Simulation summary

Compound & Space group & Case & Functional & Remark & Result \\
\hline
rhombohedral elemental antimony & - & +1.2% biaxial strain in the (0001) plane & PBE+D3 & doubtful: the k-mesh, or the interpolation on it, may be too coarse & electronic DOS in a window of about ±0.2 eV centered on the Fermi energy 0.059 states/eV per atom \\
rhombohedral Fe$_3$Co$_2$Pd$_2$ & R3m & - & DFT (LDA) & doubtful & electronic DOS in a window of about ±0.2 eV centered on the Fermi energy 1.463 states/eV per atom; electron spin polarization in an energy window around E$_F$ -19.15 % \\
orthorhombic TaAg & Cmmm & on the lattice of WAg & DFT-PBE & - & electronic DOS in a window of about ±0.2 eV centered on the Fermi energy 0.674 states/eV per atom; Fermi-surface average of v$_F$ 5.852 10⁵ m/s \\
cubic KSn$_2$ & Fd-3m & - & DFT-r2SCAN & doubtful & electronic DOS in a window of about ±0.2 eV centered on the Fermi energy 0.891 states/eV per atom \\